{"compound": "trigonal Al2Be2MgN4", "space_group": "P-3m1", "method": "DFT (r2SCAN)", "calculated density [g/cc]": 3.18, "ΔE vs. competing phases [meV atom⁻¹]": 87, "cohesive energy [eV atom⁻¹]": 5.27}
{"compound": "triclinic Al2Ga2ZnMgTe2Se6", "space_group": "P1", "method": "r2SCAN+rVV10", "magnetization M [μB/atom]": 0.00}